4H-SiC (initial space group P63mc) was studied in DFT (PBEsol), where its E − E(R3m) equals -0.12 meV/atom.
Within DFT (PBEsol), AgPd2Sn in F-43m is found to have a density of states within about 0.2 eV of the Fermi energy of 0.386 states/eV per atom and an average Fermi velocity of 9.409 10⁵ m/s.
Within optB88-vdW, Sn4As3 in R-3m (+2.4% uniaxial strain parallel to [1-100]) (remark: doubtful) is found to have a density of states within about 0.2 eV of the Fermi energy of 0.381 states/eV per atom.
Within DFT (PBE), YAlO3 in I4/mcm (remark: doubtful) is found to have a hole conductivity effective mass (directional harmonic mean) of 0.958 m0.
Within DFT (PBEsol), Cu3O2Se in P-6m2 is found to have a volume per atom of 13.3 Å3/atom.
VAlO3 in R3c (collinear AFM, moments changing sign from one (0001) plane to the next) was studied in DFT (PBE), where its maximum site-projected spin moment equals 1.423 μB and its energy difference E − E_FM (reference initialized as FM) equals 105.3 meV per V atom.
Within rev-vdW-DF2, ScGe2SbS5 in P3m1 (+2% equibiaxial strain in (0001)) (remark: doubtful) is found to have a hole conductivity effective mass (directional harmonic mean) of 1.352 m0.
ordered In0.2Al0.2Ga0.6Sb in Pm was studied in DFT (PBEsol), where its smallest first-neighbour distance of antimony equals 2.644 angstrom and its distance from antimony to the furthest atom in its first coordination sphere equals 2.809 angstrom.